crystal	symmetry	system	functional	remark	result	lab value
rhabdophane-type NdPO4	-	-	r²SCAN	-	ordinary refractive index 1.631; refractive index for polarisation parallel to the c-axis 1.732	NdPO4 (monazite, P21/c): refractive index 1.795 (at 589 nm, middle principal value, natural mineral)
HfAuIn	F-43m	-	r2SCAN + spin-orbit coupling	The undoped crystal's own electrons and holes change the coefficient by 10 μV/K or more up to 10¹⁹ per cm³ at 600 K and up to 10²⁰ at 900 K, and the second set's often at heavier doping and lower temperature too. Those values, of which some even have their sign reversed, hang on the gap, and on giving electrons and holes the same relaxation time. HSE06 gives these bands a gap of 0.51 eV	σ/τ at zero doping and T = 300 K 0.0013 ×10¹⁸ per Ω m s; σ/τ at zero doping and T = 600 K 0.20 ×10¹⁸ per Ω m s; σ/τ at zero doping and T = 900 K 1.3 ×10¹⁸ per Ω m s	-
Nb3SBr7	P3m1	temp. 600 K	r2SCAN+rVV10	-	frequency ω at which the normalized cumulative κ_L of 100 nm grains reaches 50% 43 1/cm; frequency ω at which the normalized cumulative κ_L of 100 nm grains reaches 90% 92 1/cm	-
CaZn3F8	Cm	-	r²SCAN	-	max. EO coefficient r_ij 2.46 pm/V; maximum n³r 8.23 pm/V; maximum electro-optic figure of merit n³r/ε (ε along the field) 0.89 pm/V	-